MnFe₆P₄ in P6̄m2 was studied in r²SCAN+SOC, where its local orbital moment on Mn for spin quantisation along the c axis equals 0.010 μB and its orbital moment per Mn atom (M ∥ a) equals 0.015 μB.
Rb₃Hg₂MnCl₉ in P3̄m1 was studied in r²SCAN+SOC, where its Mn orbital moment for magnetization along [−0.23 −0.47 1] equals 0.003 μB and its orbital moment per Mn atom (M ∥ a) equals 0.003 μB.
NiTi₂S₄ in C2/m was studied in r²SCAN+SOC, where its μ_orb of Ni (spins ∥ [2 0 1̄]) equals 0.054 μB and its μ_orb of Ti (spins ∥ [2 0 1̄]) equals -0.005 μB.
Within r²SCAN+SOC, MnNiP in Pnma is found to have a m_orb(Mn) for M ∥ b of 0.004 μB and a local orbital moment on Mn for spin quantisation along the c axis of 0.004 μB.
Within r²SCAN+SOC, FeGeSbO₆ in P3̄1c is found to have a local orbital moment on Fe for spin quantisation along the c axis of 0.014 μB and a μ_orb of Fe (spins ∥ [1 1̄ 0]) of 0.017 μB.
Within r²SCAN+SOC, CrI₂Cl in C2/m is found to have an I orbital moment for magnetization along [−0.45 0 1] of 0.022 μB and an I orbital moment for magnetization along [1 0 0.65] of 0.020 μB.
Li2VO2F in C2/m was studied in r²SCAN+SOC, where its V orbital moment for magnetization along [1 0 0.42] equals -0.030 μB.
Within r²SCAN+SOC, CoIr₂ in I4/mmm is found to have a local orbital moment on Ir for spin quantisation along the c axis of 0.045 μB and an orbital moment per Ir atom (M ∥ a) of 0.042 μB.